C2/c Cs2PaF7(001) on Fm-3m SrO(100) | r2SCAN+rVV10 with HSE06 band edges | valence-band edge of Cs₂PaF₇ above that of SrO: -2.54 eV | conduction-band edge of Cs₂PaF₇ above that of SrO: -1.46 eV